Computed values

Compound	Case	Method	Remark	d_avg of the bonds involved in the stretching mode [Å]	k∥ (Cartesian, interatomic, along the bond) [eV/Å²]
hydroxylated (101) face of α-cristobalite SiO2 with 4.9 OH nm⁻² present as single silanols	band of the O-H stretch of OH bonded to Si (one mode per cell) at the reacting site after the step Ru(chd)(CO)3 → Ru(chd)(CO)2* + CO (chd = 1,3-cyclohexadiene), 1.6 nm² cell	r2SCAN+rVV10	the product may have lower forms	0.962	49.8